DFT-r2SCAN run on Zn2CdO3 in Cc, #9 finished: clamped-ion permittivity ε_∞ computed with the r2SCAN functional = 5.57
HSEsol run on In8Ag8Te7Se8Cl in C2, #5 finished: calculated band gap E_g = 0.0 eV
DFT-r2SCAN run on SrLaGa3O7 in Cmm2 finished: density = 5.26 g/cm³, decomposition energy (negative if stable) = -13 meV atom⁻¹, cohesive energy of the solid = 5.53 eV per atom [experimental value: SrLaGa3O7 (P-421m): density 5.25 g/cm³ (single crystal, 298 K, approximate, pink Er-doped crystal, specific gravity)]
DFT-HSE06 run on Li4As2O7 in P-1, #2 finished: V/N = 12 Å³/atom
DFT-r2SCAN run on cubic SnBaO3 (110) surface finished: surface energy σ = 1.4 J/m²
DFT-r2SCAN run on Sc2Fe3Au in R-3m finished: density = 7.94 g/cm³, decomposition energy (negative if stable) = 111 meV atom⁻¹, cohesive energy of the solid = 4.50 eV per atom, density of states at the Fermi energy = 0.92 per eV per atom
r2SCAN+rVV10 run on NaAu2Sb2 in C2/m, (40-1) surface finished: work function φ = 4.2 eV
DFT-r2SCAN run on Ba7Sr8MoO16 in C2/m finished: density = 5.59 g/cm³, decomposition energy (negative if stable) = 124 meV atom⁻¹, cohesive energy of the solid = 5.18 eV per atom
r2SCAN+rVV10 run on In3Ca (111) surface in Pm-3m, #221 finished: surface energy σ = 0.8 J/m²
DFT-HSE06 run on Dy2O5C in Cmcm, #63 (remark: 4f levels left out) finished: calculated band gap E_g = 6.0 eV
DFT-r2SCAN run on Cd5Se4S in R3m, #160 finished: hydrogenic donor binding energy = 15.3 meV, donor Bohr radius = 47.2 Å, ε_static (point-charge screening) = 9.9
r2SCAN+rVV10 run on Au4Rh (231) surface in I4/m, #87 finished: surface energy σ = 1.6 J/m²